First-principles data

| formula | space group | functional | result |
|---|---|---|---|
| Ra₂CdNpO₆ | Fm-3m, no. 225 | r²SCAN+U | nearest-neighbour Np–O distance 2.06 Å; nearest-neighbour Cd–O distance 2.28 Å; nearest-neighbour Ra–O distance 3.08 Å |
| BaLa₂CoO₅ | Immm, no. 71 | r²SCAN+U | nearest-neighbour Co–O distance 1.93 Å; nearest-neighbour La–O distance 2.41 Å; nearest-neighbour Ba–O distance 3.02 Å |
| Ce₃AlS₆ | Cmc2₁, no. 36 | r²SCAN | nearest-neighbour Al–S distance 2.26 Å; nearest-neighbour Ce–S distance 2.77 Å |
| SrAgCu₂F₈ | I-4, no. 82 | r²SCAN | nearest-neighbour Cu–F distance 1.82 Å; nearest-neighbour Ag–F distance 2.30 Å; nearest-neighbour Sr–F distance 2.45 Å |
| Fe4Rh3 | I4/mmm | r²SCAN | shortest Fe–Fe distance 2.53 Å; nearest-neighbour Fe–Rh distance 2.53 Å |
| Ca₆Co₅O₁₅ | C2, no. 5 | r²SCAN+U | nearest-neighbour Co–O distance 1.83 Å; nearest-neighbour Ca–O distance 2.31 Å |
| Zr₄PtZn | I422, no. 97 | r²SCAN | nearest-neighbour Pt–Zn distance 2.66 Å; nearest-neighbour Zr–Pt distance 2.87 Å |
| Mn₂CoAl₃ | P4/mmm, no. 123 | r²SCAN | nearest-neighbour Co–Al distance 2.44 Å; nearest-neighbour Mn–Al distance 2.65 Å |
| Fe₃OF₅ | C2/m, no. 12 | r²SCAN+U | nearest-neighbour Fe–O distance 1.91 Å; nearest-neighbour Fe–F distance 1.96 Å |
| Y₂FeSn₆ | Cmmm, no. 65 | r²SCAN | nearest-neighbour Fe–Sn distance 2.72 Å; shortest Sn–Sn distance 2.95 Å; nearest-neighbour Y–Sn distance 3.19 Å |
| NaCuUTe3 | Cmcm | r²SCAN+rVV10 | nearest-neighbour Cu–Te distance 2.60 Å; nearest-neighbour U–Te distance 3.06 Å; nearest-neighbour Na–Te distance 3.27 Å |
| Ca₃MnFe₂O₈ | P2₁, no. 4 | r²SCAN+U | nearest-neighbour Fe–O distance 1.85 Å; nearest-neighbour Mn–O distance 1.85 Å; nearest-neighbour Ca–O distance 2.29 Å |
| Sr₂Zn₇In | P-4m2, no. 115 | r²SCAN | shortest Zn–Zn distance 2.55 Å; nearest-neighbour Zn–In distance 2.70 Å; nearest-neighbour Sr–Zn distance 3.33 Å |
| RbUOsO₆ | Imma, no. 74 | r²SCAN | nearest-neighbour Os–O distance 1.88 Å; nearest-neighbour U–O distance 2.07 Å; nearest-neighbour Rb–O distance 3.18 Å |
| Na₂Hg(SO₄)₂ | C2/c, no. 15 | r²SCAN | nearest-neighbour S–O distance 1.47 Å; nearest-neighbour Hg–O distance 2.28 Å; nearest-neighbour Na–O distance 2.35 Å |
| ThPd₆Pb | P4/mmm, no. 123 | r²SCAN | nearest-neighbour Pd–Pb distance 2.91 Å; shortest Pd–Pd distance 2.91 Å; nearest-neighbour Th–Pd distance 2.92 Å |